First-principles data

Crystal  Case  Method  IAO charge on Pb [e]  q_IAO(mal) [e]  IAO group charge averaged over the water ligands [e]  net IAO charge on coordinated hydroxide [e]  Intrinsic atomic orbital (IAO) charge of the most positive hydrogen [e]
[Pb(C3H2O4)(OH)(H2O)2]− in water  distorted seesaw, singlet, ligand bound by 1 carboxyl O; ligand, in any protonation state: malonate  ωB97M-V/SMD//B3LYP-D4 with no outer waters  1.24  -1.60  0.02  -0.68  0.409